Computed values

According to HSE06//r2SCAN+rVV10, the removal of one surface atom as CBr2(g) on diamond(100)-(2×1), with one H on each dimer atom, after replacing 15.8 H per nm² by Br (1.01 nm^2 surface supercell) (remark: not checked against measurements; a rebuilt layer, which a real surface needn't reach; an upper bound) has a lowest-energy removal cost among the sites examined, any ligands taken off the surface of 4.96 eV.
According to r2SCAN+rVV10, the removal of one surface atom as AuI3(g) on clean Au(100) surface after uptake of 5.9 I atoms/nm² (1.34 nm^2 surface supercell) (remark: not checked against measurements; an upper bound) has a lowest-energy removal cost among the sites examined, any ligands taken off the surface of 4.80 eV.